We ran RPBE on a single adsorbed copper atom on (111)-oriented aluminum strained 1.5% in biaxial tension (remark: the same calculation in r2SCAN+rVV10 missed its lab check on metal adatoms) and found that its adsorption energy from the free atom (negative if bound) is -2.513 eV.
We ran DD-RSH-CAM on molybdenum at the silicon position in orthorhombic silicon carbodiimide nitride [Aea2] and found that its distance from the Mo atom to its nearest neighbour, N (charge +2) is 1.80 Å, its displacement of the Mo atom from the lattice site (charge +2) is 0.04 Å, its distance from the Mo atom to its nearest neighbour, N (charge +1) is 1.86 Å, its displacement of the Mo atom from the lattice site (charge +1) is 0.12 Å, its distance from the Mo atom to its nearest neighbour, N (charge 0) is 1.91 Å and its displacement of the Mo atom from the lattice site (charge 0) is 0.23 Å.
We ran DD-PBE0 on interstitial O in amorphous In-Zn-O with an In/Zn atomic ratio of 2/1 (at a site where it rests at charge 0 as a peroxide ion, with O bonded to Zn at 2.02 Å, In at 2.31 Å, and O bonded to In at 2.12 Å, Zn at 2.15 Å, Zn at 2.16 Å) (remark: a learned potential made the glass; not checked against measurements, and a related check on crystals missed; a single hole may be bound too weakly; one site in one model; includes a lasting rearrangement of the glass; a lower form of another sort isn't counted) and found that its transition level below conduction band (-1/-2) is 1.30 eV and its transition level above valence band (-1/-2) is 1.18 eV.
We ran PBEsol on the band of the bend of OH bonded to two Hf (mixed with the Hf-O stretch of OH bonded to two Hf; the lower in wavenumber of 2 such; one mode per cell) at the reacting site before the step O-HfCl3* + H2O → O-HfCl2(OH)* + HCl (earlier: HfCl4 binds at O-H and loses Cl as HCl) on hydroxylated monoclinic HfO2(-111) with terminal and bridging OH densities of 2.3 and 2.3 nm⁻² respectively (1.3 nm² supercell) (remark: such values missed their lab check in r2SCAN+rVV10) and found that its harmonic wavenumber is 469 cm-1.